DFT results

## AlH2(acac) adsorbed on Mo(110), acac: acetylacetonate
r2SCAN+rVV10//rev-vdW-DF2 results
remark: the same calculation in rev-vdW-DF2 missed its lab check on binding energies; some starts fell apart, so it may be short-lived
adsorption Gibbs free energy ΔG_ads(T, p) at T = 200 °C and p = 10 Pa, harmonic approximation: -2.47 eV
adsorption Gibbs free energy ΔG_ads(T, p) at T = 300 °C and p = 10 Pa, harmonic approximation: -2.15 eV
adsorption Gibbs free energy ΔG_ads(T, p) at T = 400 °C and p = 10 Pa, harmonic approximation: -1.84 eV

## MoOBr4 adsorbed on Si-terminated hexagonal MoSi2(10-11)
r2SCAN+rVV10//rev-vdW-DF2 results
remark: the same calculation in rev-vdW-DF2 missed its lab check on binding energies; the surface itself rearranges
adsorption Gibbs free energy ΔG_ads(T, p) at T = 200 °C and p = 10 Pa, harmonic approximation: -2.58 eV
adsorption Gibbs free energy ΔG_ads(T, p) at T = 300 °C and p = 10 Pa, harmonic approximation: -2.28 eV
adsorption Gibbs free energy ΔG_ads(T, p) at T = 400 °C and p = 10 Pa, harmonic approximation: -1.99 eV

## Ru(EtCp)(dmpd) adsorbed on Ru(10-15), dmpd: 2,4-dimethylpentadienyl
optB88-vdW//rev-vdW-DF2 results
remark: the same calculation in rev-vdW-DF2 missed its lab check on binding energies
adsorption Gibbs free energy ΔG_ads(T, p) at T = 200 °C and p = 10 Pa, harmonic approximation: -2.87 eV
adsorption Gibbs free energy ΔG_ads(T, p) at T = 300 °C and p = 10 Pa, harmonic approximation: -2.59 eV
adsorption Gibbs free energy ΔG_ads(T, p) at T = 400 °C and p = 10 Pa, harmonic approximation: -2.31 eV

## CH3 adsorbed on Ir(211)
optB88-vdW//rev-vdW-DF2 results
remark: the same calculation in rev-vdW-DF2 missed its lab check on binding energies
adsorption Gibbs free energy ΔG_ads(T, p) at T = 200 °C and p = 10 Pa, harmonic approximation: -1.38 eV
adsorption Gibbs free energy ΔG_ads(T, p) at T = 300 °C and p = 10 Pa, harmonic approximation: -1.14 eV
adsorption Gibbs free energy ΔG_ads(T, p) at T = 400 °C and p = 10 Pa, harmonic approximation: -0.90 eV